DFT results

Si(111), with one H on each top Si atom, etch step (*Si)GeBr3 + HCl(g) → *SiH + GeBr3Cl(g) (HCl breaking the last Ge-Si back bond), 1.15 nm² cell
functional: r²SCAN+rVV10
remark: not checked against measurements
adsorption energy before reaction (negative if bound): -0.24 eV
reaction energy (from the separated reactants to the separated products): 0.18 eV
reaction energy (from the separated reactants to the adsorbed products, before desorption): -0.05 eV
desorption energy of the gaseous product: 0.23 eV

Si0.5Ge0.5(100)-(2×1), with one H on each dimer atom, etch step (*Si)2(*SiH)GeH + Cl2(g) → (*Si)(*SiH)GeHCl + *SiCl (Cl2 breaking the Ge-Si back bond), initial first coordination shell of one Ge: H at 1.54 Å and Si at 2.40, 2.41, 2.44 Å, in-plane cell area 1.22 nm²
functional: HSE06-D3(BJ)//r²SCAN+rVV10
remark: not checked against measurements; one random arrangement of the alloy
adsorption energy before reaction (negative if bound): -0.30 eV
reaction energy (from the separated reactants to the product, at the best site found): -1.93 eV

bare Ru(0001) surface, reaction SiCl4 → SiCl3* + Cl* (dissociative adsorption), 1.01 nm² surface cell
functional: rev-vdW-DF2//r²SCAN+rVV10
remark: not checked against measurements
adsorption energy before reaction (negative if bound): -0.55 eV
reaction energy (from the separated reactants to the product, at the best site found): -3.01 eV

GaAs(100)-(2×2), ending in As dimers with one H each, etch step *AsH + HF(g) → F (on 2 Ga) + *AsH-H (HF splitting its H-F bond), 1.28 nm² surface cell
functional: RPBE//r²SCAN+rVV10
remark: not checked against measurements
adsorption energy before reaction (negative if bound): -0.06 eV
reaction energy (from the separated reactants to the product): -0.09 eV

α-cristobalite SiO2(101) surface with 4.9 single silanol groups/nm², reaction O-AlMe2* + NH2 → O-AlMe(CH2)* + NH3 (hydrogen abstraction by a radical; following O-H* + AlMe3 → O-AlMe2* + CH4; the grafted Al is bonded to one O and one OH of the surface), 1.63 nm² supercell
functional: r²SCAN+rVV10
remark: not checked against measurements; no other adsorption site was searched
adsorption energy before reaction (negative if bound): -0.38 eV

β-Si3N4(0001) surface with 6.0 NH2 groups and 6.0 NH groups per nm², etch step (*N)2(*NH)Si(SH) + HF(g) → (*N)2(*NH)SiF + H2S(g) (HF replacing SH), 1.50 nm² surface cell
functional: rev-vdW-DF2//r²SCAN+rVV10
remark: not checked against measurements
adsorption energy before reaction (negative if bound): -0.46 eV
reaction energy (from the separated reactants to the separated products): -0.83 eV
reaction energy (from the separated reactants to the adsorbed products, before desorption): -1.10 eV
desorption energy of the gaseous product: 0.27 eV

clean (10-10) face of GaN, reaction AsH3(g) → AsH2* + H* (dissociative adsorption; AsH2 goes to the Ga atom and H to the N atom) at two bonded surface atoms (bare Ga and bare N), 1.32 nm² surface cell
functional: ωB97M-V//r²SCAN+rVV10
remark: not checked against measurements
adsorption energy before reaction (negative if bound): -0.86 eV
reaction energy (from the separated reactants to the product): -2.62 eV

clean (-111)-oriented slab of monoclinic HfO2, etch step COF2(g) → COF (on 1 Hf and 1 O) + F (on 1 Hf) (COF2 breaking its C-F bond), 1.31 nm² surface cell
functional: rev-vdW-DF2//r²SCAN+rVV10
remark: not checked against measurements
adsorption energy before reaction (negative if bound): -0.64 eV
reaction energy (from the separated reactants to the product): -2.72 eV

hydroxylated hexagonal La2O3(0001) (10.0 OH nm⁻²), reaction O-H* + Ta(NtBu)(NEt2)3 → O-Ta(NtBu)(NEt2)2* + HNEt2 (first ligand exchange), 1.20 nm² surface cell
functional: HSE06-D3(BJ)//r²SCAN+rVV10
remark: not checked against measurements
adsorption energy before reaction (negative if bound): -1.91 eV
reaction energy (from the separated reactants to the separated products): -2.41 eV
reaction energy (from the separated reactants to the separated products, at the best site found): -2.62 eV
reaction energy (from the separated reactants to the adsorbed products, before desorption): -1.70 eV

otherwise hydrogen-terminated 4H-SiC(000-1) surface with steps one bilayer high, reaction C3H8(g) → CH(CH3)2* + H* (dissociative adsorption; CH(CH3)2 goes to the Si atom and H to the C atom) at an atom of a step's edge and a top atom bonded to it (bare Si and bare C), 2.62 nm² surface cell
functional: rev-vdW-DF2//r²SCAN+rVV10
remark: not checked against measurements
adsorption energy before reaction (negative if bound): -0.37 eV
reaction energy (from the separated reactants to the product): -2.11 eV

TiN(111), with a full layer of NH in the places of the next N, etch step *NH + HBr(g) → Br (held as an anion, near the surface but with no covalent bond to it) + *NH-H (HBr splitting its H-Br bond), 0.93 nm² surface cell
functional: r²SCAN+rVV10
remark: not checked against measurements
adsorption energy before reaction (negative if bound): -0.37 eV
reaction energy (from the separated reactants to the product): -1.00 eV

hydroxylated (0001) surface of α-Al2O3 with a bridging OH density of 15.3 nm⁻², reaction O-SiMe3* + H2O → O-H* + SiMe3(OH) (inhibitor's displacement; following O-H* + SiMe3(NMe2) → O-SiMe3* + HNMe2; the grafted Si is bonded to one O of the surface), 1.37 nm² surface cell
functional: r²SCAN+rVV10
remark: not checked against measurements
adsorption energy before reaction (negative if bound): -0.67 eV
reaction energy (from the separated reactants to the separated products, at the best site found): 0.07 eV